We ran r²SCAN on TiTaC (P3m1) and found that its interband ε2 (3 eV) is 15 and its interband ε2 (5 eV) is 11. When PtCu3Au4 intermetallic (C2/m, #12) is calculated with r²SCAN, the interband ε2 (0.5 eV) is 82, the interband ε2 (0.75 eV) is 45, the interband ε2 (1 eV) is 28, the interband ε2 (1.25 eV) is 19, the interband ε2 (1.5 eV) is 17 and the interband ε2 (2 eV) is 14. We ran r²SCAN on Cu9Ga2Al intermetallic (P4/mmm, #123) and found that its interband ε2 (3 eV) is 8.4 and its interband ε2 (5 eV) is 7.0. When MnCuAu2 (Fm-3m) is calculated with r²SCAN, the interband ε2 (0.5 eV) is 89, the interband ε2 (0.75 eV) is 87, the interband ε2 (1 eV) is 39, the interband ε2 (1.25 eV) is 22, the interband ε2 (1.5 eV) is 13 and the interband ε2 (2 eV) is 16. When CuZnSb2 (P-3m1) is calculated with r²SCAN, the interband ε2 (3 eV) is 12 and the interband ε2 (5 eV) is 5.8. When Os3AlSi2 (osmium aluminum silicide) (P4/mmm, #123) is calculated with r²SCAN, the interband ε2 (0.5 eV) is 19, the interband ε2 (0.75 eV) is 6.5, the interband ε2 (1 eV) is 3.5, the interband ε2 (1.25 eV) is 2.3, the interband ε2 (1.5 eV) is 1.7 and the interband ε2 (2 eV) is 1.6. We ran r²SCAN on ZrTi2Pd intermetallic (P4/mmm, #123) and found that its interband ε2 (0.5 eV) is 96, its interband ε2 (0.75 eV) is 71, its interband ε2 (1 eV) is 42, its interband ε2 (1.25 eV) is 38, its interband ε2 (1.5 eV) is 36 and its interband ε2 (2 eV) is 21. When Ba2Cu5Zn5 intermetallic (Pmmm, #47) is calculated with r²SCAN, the interband ε2 (0.5 eV) is 72, the interband ε2 (0.75 eV) is 46, the interband ε2 (1 eV) is 38, the interband ε2 (1.25 eV) is 26, the interband ε2 (1.5 eV) is 16 and the interband ε2 (2 eV) is 11. When YInAl (P-6m2) is calculated with r²SCAN, the interband ε2 (0.5 eV) is 11, the interband ε2 (0.75 eV) is 22, the interband ε2 (1 eV) is 29, the interband ε2 (1.25 eV) is 28, the interband ε2 (1.5 eV) is 24 and the interband ε2 (2 eV) is 22. We ran r²SCAN on Li3Au3In2 (R3m) and found that its interband ε2 (3 eV) is 7.9 and its interband ε2 (5 eV) is 4.8. We ran r²SCAN on TiPd6Al intermetallic (P4/mmm, #123) and found that its interband ε2 (3 eV) is 17 and its interband ε2 (5 eV) is 5.5. We ran r²SCAN on ScAgGe (P-6m2) and found that its interband ε2 (0.5 eV) is 2.6, its interband ε2 (0.75 eV) is 17, its interband ε2 (1 eV) is 30, its interband ε2 (1.25 eV) is 26, its interband ε2 (1.5 eV) is 29 and its interband ε2 (2 eV) is 16. When La5Ag intermetallic (P4/mmm, #123) is calculated with r²SCAN, the interband ε2 (0.5 eV) is 61, the interband ε2 (0.75 eV) is 55, the interband ε2 (1 eV) is 43, the interband ε2 (1.25 eV) is 39, the interband ε2 (1.5 eV) is 30 and the interband ε2 (2 eV) is 20. We ran r²SCAN on Mg2IrGe2 (magnesium iridium germanide) (P4/mbm, #127) and found that its interband ε2 (3 eV) is 11 and its interband ε2 (5 eV) is 12. When Pd3Au2Sb2 (palladium gold antimonide) (C2/m, #12) is calculated with r²SCAN, the interband ε2 (0.5 eV) is 45, the interband ε2 (0.75 eV) is 39, the interband ε2 (1 eV) is 31, the interband ε2 (1.25 eV) is 26, the interband ε2 (1.5 eV) is 25 and the interband ε2 (2 eV) is 17. We ran r²SCAN on Ca4PdSn8 intermetallic (Pmm2, #25) and found that its interband ε2 (3 eV) is 9.2 and its interband ε2 (5 eV) is 5.3. When BiSc4Te3 (Cmmm) is calculated with r²SCAN+rVV10, the interband ε2 (3 eV) is 7.6 and the interband ε2 (5 eV) is 8.6. When Co2Pd (I4/mmm) is calculated with r²SCAN, the interband ε2 (0.5 eV) is 50, the interband ε2 (0.75 eV) is 54, the interband ε2 (1 eV) is 43, the interband ε2 (1.25 eV) is 37, the interband ε2 (1.5 eV) is 36 and the interband ε2 (2 eV) is 23. When W5Mo (Cmmm) is calculated with r²SCAN, the interband ε2 (3 eV) is 21 and the interband ε2 (5 eV) is 22. When Sc6SnAs2S3 (C2/m) is calculated with r²SCAN, the interband ε2 (3 eV) is 8.3 and the interband ε2 (5 eV) is 7.7. When Ta2NbMoB4 (tantalum niobium molybdenum boride) (Amm2, #38) is calculated with r²SCAN, the interband ε2 (3 eV) is 14 and the interband ε2 (5 eV) is 14. We ran r²SCAN on Sc4Se2S (Cmmm, #65) and found that its interband ε2 (0.5 eV) is 49, its interband ε2 (0.75 eV) is 39, its interband ε2 (1 eV) is 32, its interband ε2 (1.25 eV) is 24, its interband ε2 (1.5 eV) is 18 and its interband ε2 (2 eV) is 12. When ScAu4Zn6 intermetallic (P-6m2, #187) is calculated with r²SCAN, the interband ε2 (3 eV) is 9.6 and the interband ε2 (5 eV) is 4.0. When LaCuAu2 intermetallic (C2/c, #15) is calculated with r²SCAN, the interband ε2 (0.5 eV) is 67, the interband ε2 (0.75 eV) is 38, the interband ε2 (1 eV) is 25, the interband ε2 (1.25 eV) is 21, the interband ε2 (1.5 eV) is 19 and the interband ε2 (2 eV) is 16. We ran r²SCAN on RhCu3Al6 (Pnnm) and found that its interband ε2 (3 eV) is 16 and its interband ε2 (5 eV) is 7.4. When Zr2SnP (zirconium tin phosphide) (R3m, #160) is calculated with r²SCAN, the interband ε2 (0.5 eV) is 37, the interband ε2 (0.75 eV) is 32, the interband ε2 (1 eV) is 24, the interband ε2 (1.25 eV) is 19, the interband ε2 (1.5 eV) is 19 and the interband ε2 (2 eV) is 19. When Sc4Pt3 intermetallic (R-3, #148) is calculated with r²SCAN, the interband ε2 (3 eV) is 9.1 and the interband ε2 (5 eV) is 9.9. When CaY2CBi (P4/mmm, #123) is calculated with r²SCAN, the interband ε2 (0.5 eV) is 19, the interband ε2 (0.75 eV) is 13, the interband ε2 (1 eV) is 16, the interband ε2 (1.25 eV) is 7.0, the interband ε2 (1.5 eV) is 8.0 and the interband ε2 (2 eV) is 7.4. We ran r²SCAN on La2CoZnN (P4/mmm) and found that its interband ε2 (0.5 eV) is 44, its interband ε2 (0.75 eV) is 38, its interband ε2 (1 eV) is 29, its interband ε2 (1.25 eV) is 23, its interband ε2 (1.5 eV) is 23 and its interband ε2 (2 eV) is 17. We ran r²SCAN on Sr3In3Al2 (C2/m) and found that its interband ε2 (3 eV) is 9.4 and its interband ε2 (5 eV) is 3.9. We ran r²SCAN on Sr2Pt4Zn3Sn intermetallic (P-4m2, #115) and found that its interband ε2 (3 eV) is 7.9 and its interband ε2 (5 eV) is 5.7. When HfCo4Cu (F-43m) is calculated with r²SCAN, the interband ε2 (3 eV) is 16 and the interband ε2 (5 eV) is 9.3.